Calculated properties

We ran r²SCAN+U on CaV₂(PO₄)₂ (#15) and found that its average net Bader charge per Ca atom is 1.67 e, its average net Bader charge per V atom is 1.58 e, its average net Bader charge per P atom is 3.88 e and its average net Bader charge per O atom is -1.57 e.